Calculated properties

r2SCAN+rVV10 run on Zr4Co7Ge6 [Im-3m], Fe substituting for Ge, 1 in 12 finished: N(E) within ~0.4 eV of EF = 0.480 states/eV per atom, electron spin polarization in an energy window around EF = 22.31 %, total spin moment per cell = 16 μB, highest spin magnetic moment among all atomic sites = 3.069 μB
DFT (r2SCAN) run on PtCu3La2Ge4 [No. 115], neutral germanium-on-copper antisite defect (Ge_Cu) (4-fold site), 30-atom cell, from the pure elements finished: E_form = 0.4 eV
DFT-PBEsol run on Ca2Pd5PtAl4 [Cmmm] finished: mean atomic volume = 17 A^3/atom
DFT (LDA) run on Nb4Fe2NiPtSn4 [I-4] finished: ΔE_mix vs. I-42d Nb2FePtSn2 and I-42d Nb2FeNiSn2 = 7.464 meV per atom
DFT-PBEsol run on Mo6CoAg [Pm-3], In substituting for Ag, 1 in 4 finished: lattice parameter a = 4.922 Å, ⟨dNN⟩ (dopant site, 12-fold coordination) = 2.790 Å, relative change in volume per atom = 0.574 %
HSE12s run on PdCo2La6 [No. 162] finished: theoretical band gap = 0.0 eV
DFT (r2SCAN) run on Zr3GeO [No. 63] finished: mean atomic volume = 17 A^3/atom
DFT-PBEsol run on CdZnCu4Ge2S4Te4 [No. 1] (remark: doubtful: the gap is so narrow that the bands may be crossed or inverted) finished: theoretical band gap = 0.1 eV
hybrid DFT (HSE06) run on CoLa3(001) [No. 62], 6.5 Å film (remark: doubtful: it includes the strain energy of another functional's geometry) finished: surface energy = 0.8 J/m^2
r2SCAN+D3(BJ) run on PdZrAs2 [P4/nmm], (100) surface, 3.9 Å film finished: E_vac − EF = 4.4 eV
hybrid DFT (HSE06) run on SnSi4 [I-4m2], neutral Sn vacancy, 30-atom cell, Sn-rich (remark: doubtful: it includes the strain energy of another functional's geometry) finished: E_form = 2.9 eV
hybrid DFT (HSE06) run on La2NSeF(010) [No. 12], 8.1 Å film finished: surface energy = 0.8 J/m^2